Calculated properties

Within r2SCAN+rVV10, the reaction O-H* + Mo(PhEt)2 → O-Mo(PhEt)(PhEt·H)* (Mo(PhEt)2 = bis(ethylbenzene)molybdenum) at a full inhibitor layer of trimethoxy(propyl)silane (bound by Si(nPr)(OMe)3 + H* → SiC5H13O2* + CH4O; 2.8 per nm²), less one molecule per cell, on amorphous SiO$_2$ with 4.1 OH/nm² (1.45 nm² supercell) (remark: an unconfirmed saddle; one patch of a glass that a learned potential made; the slab has a lower form) is found to have a length of the reacting H–C bond in the transition-state structure of 1.45 Å, a length of the reacting Mo–O bond in the transition-state structure of 2.14 Å, a length of the reacting O–H bond in the transition-state structure of 1.15 Å and a length of the reacting Mo–C bond in the transition-state structure of 3.21 Å.
Within r2SCAN-D4//ωB97X-D3(BJ), the gas-phase dissociation SiCl2(NMe3) → SiCl(NMe3) + Cl (remark: not checked against measurements) is found to have a BDE at 0 K of 4.37 eV.
F substituting for N at the 180° domain wall on (10$\bar{1}$0) in wurtzite GaN (zigzag inversion domain boundary (IDB*), charge state q = +2, one defect per 99 Å² of wall) was studied in r2SCAN+rVV10 (remark: not checked against measurements; uncorrected for its images' field, which can attract the wall), where its defect-to-DW binding energy (positive means attraction) equals 0.365 eV and its absolute domain-to-domain energy difference of the defect equals 0.000 eV.
Within r2SCAN on rescaled PBEsol geometries, a free-standing 0.8 nm thick (110) film of CoAl in Pm-3m (4 atomic layers, 300 K, current along [1-10]) (remark: not checked against measurements) is found to have a ballistic conductance per unit width at E − E$_F$ = -0.2 eV of 7.52 G₀/nm, a ballistic conductance per unit width at E − E$_F$ = -0.1 eV of 7.42 G₀/nm, a ballistic conductance per unit width at E − E$_F$ = +0.1 eV of 4.68 G₀/nm and a ballistic conductance per unit width at E − E$_F$ = +0.2 eV of 4.97 G₀/nm.